First-principles data

When a Mg dopant on a Cd site (Mg_Cd) (site 2 of 2) in ordered Cd0.6Hg0.4Se (space group Cm) (1 in 9) is calculated with HSE06, the calculated maximum bandgap in the neighbourhood of the Fermi energy is 0.915 eV and the calculated E_LUMO − E_HOMO is 0.915 eV.

When a neutral native Cl interstitial (Cl_i) in MnPbNa2Cl6 (space group R3) (30-atom cell) is calculated with PBEsol+U, the calculated maximum bandgap in the neighbourhood of the Fermi energy is 2.354 eV and the calculated E_LUMO − E_HOMO is 0.563 eV.

When a Mn dopant on a Cu site (Mn_Cu) in CuYSrSe3 (space group Cmcm) (1 in 6) is calculated with r2SCAN+rVV10 (remark: doubtful: the moment doesn't fit the electron count, so bands are partly filled on this k-mesh), the calculated maximum bandgap in the neighbourhood of the Fermi energy is 1.168 eV and the calculated E_LUMO − E_HOMO is 0.000 eV.

We ran r²SCAN on a neutral O monovacancy (V_O) in CoCNO2H5Cl2 (space group C2/c) (48-atom cell) (remark: doubtful) and found that its calculated maximum bandgap in the neighbourhood of the Fermi energy is 1.078 eV and its calculated E_LUMO − E_HOMO is 1.078 eV.

When a neutral native In interstitial (In_i) in AlGa2In4P7 (space group Cm) (42-atom cell) is calculated with MS1, the calculated maximum bandgap in the neighbourhood of the Fermi energy is 0.748 eV and the calculated E_LUMO − E_HOMO is 0.000 eV.

We ran HSE06 on a neutral Hg monovacancy (V_Hg) (site 3 of 3) in ordered Cd0.125Hg0.75Zn0.125Se (space group P-42m) (32-atom cell) and found that its calculated maximum bandgap in the neighbourhood of the Fermi energy is 0.543 eV and its calculated E_LUMO − E_HOMO is 0.000 eV.

When WMg3N4 (space group Pmn21) is calculated with HSE06, the calculated maximum bandgap in the neighbourhood of the Fermi energy is 4.839 eV and the calculated E_LUMO − E_HOMO is 4.839 eV.

When a sheet of CuC2NH2Br is calculated with HISS, the calculated maximum bandgap in the neighbourhood of the Fermi energy is 2.356 eV and the calculated E_LUMO − E_HOMO is 2.356 eV.

When a neutral Y vacancy in a sheet of YSiTe3 (40-atom cell) is calculated with GGA-PBEsol (remark: doubtful: the moment doesn't fit the electron count, so bands are partly filled on this k-mesh), the calculated maximum bandgap in the neighbourhood of the Fermi energy is 0.837 eV and the calculated E_LUMO − E_HOMO is 0.000 eV.

We ran BEEF-vdW on InK3P2 (space group C2/c) and found that its calculated maximum bandgap in the neighbourhood of the Fermi energy is 0.716 eV and its calculated E_LUMO − E_HOMO is 0.716 eV.

We ran r²SCAN on a neutral O monovacancy (V_O) in CoRaO6At (space group P312) (27-atom cell) and found that its calculated maximum bandgap in the neighbourhood of the Fermi energy is 0.746 eV and its calculated E_LUMO − E_HOMO is 0.673 eV.

We ran HSE06+D3(BJ) on ordered Hf0.4Zr0.4Ti0.2S2 (space group Cm) and found that its calculated maximum bandgap in the neighbourhood of the Fermi energy is 1.392 eV and its calculated E_LUMO − E_HOMO is 1.392 eV.